{"formula": "Pd_W substitutional defect at the interface between WSi2(110) and Si(111)", "case": "sheet concentration of 1.95×10¹⁴ atoms/cm²", "xc": "r²SCAN", "remark": "another sort of site lies lower; an idealized interface; this method failed its lab check", "n-type Schottky barrier ΦBn [eV]": 0.31, "φB,p [eV]": 0.47}
{"formula": "P3121 GeO2(10-10) on P-6m2 WN(0001)", "xc": "r2SCAN+rVV10", "remark": "this method missed its lab check", "out-of-plane static dielectric constant of the film": 6.43}